Simulation summary

monolayer Sb2Te3 on Co(0001) was studied in r²SCAN+rVV10, where its work per unit area to rigidly separate the interface equals 1.390 J m⁻², its interfacial separation d_int equals 2.257 Å, its contact work function equals 5.093 eV and its vacuum level with the sheet relative to that without it equals -0.800 eV.

Within r²SCAN+rVV10 with HSE06 band edges, the Au(100)–1L-SnSe₂ interface (remark: this method failed a lab check: a barrier's change between two contacts, against spectra) is found to have an n-type barrier height of 0.028 eV and a p-type barrier height of 1.407 eV.